crystal & space group & theory & B_0 [GPa] \\
\hline
Tl2CdZnF6 & Fm-3m & PET-MAD-S 1.6 (machine-learned potential) & 77 \\